derived from the RPA on the spins' coupling (on r²SCAN+U's orbitals) predicts that MnTcO3 (space group No. 148) has an abs(ΔE_RPA) between FM and the lowest-lying non-FM ordering of 168 meV per magnetic atom.

derived from the RPA on the spins' coupling (on r²SCAN+U's orbitals) gives La2CuFeO6 (space group P21/c) an abs(ΔE_RPA) between FM and the lowest-lying non-FM ordering of 442 meV per magnetic atom.